DFT results

ZnCdO2 [P4/mmm]
functional: r2SCAN
volume: 11.6 Å³ per atom

CdHgTe2 [P3m1], (11-20) surface, 6.9 Å film
functional: rSCAN
ionization potential: 5.57 eV